Computed values

WSSe, ultrathin sheet, two layers, parallel, S over a hollow | PBE+D3(BJ) (remark: doubtful) | electron affinity: 3.28 eV
MoS2 (molybdenum sulfide), ultrathin sheet, two layers, parallel, S over S | PBE+D3(BJ) | electron affinity: 4.16 eV
ordered In0.5Ga0.5S, ultrathin sheet, two layers, turned 180°, S over a hollow | PBE+D3(BJ) (remark: doubtful) | electron affinity: 4.85 eV
Ga2SeS, sheet, two layers, turned 180°, Se over Ga | PBE+D3(BJ) (remark: doubtful) | electron affinity: 4.28 eV
HfSe2, sheet | PBE0@PBE | electron affinity: 4.31 eV
MoTe2 (molybdenum telluride), ultrathin sheet, two layers, turned 180°, Te over a hollow | r2SCAN+rVV10 | electron affinity: 3.86 eV
InS (indium sulfide), ultrathin sheet, two layers, turned 180°, S over a hollow | LDA | electron affinity: 5.09 eV
BiSbSe2Te, ultrathin sheet, two layers, parallel, Se over Te | r2SCAN+D3(BJ) | electron affinity: 4.70 eV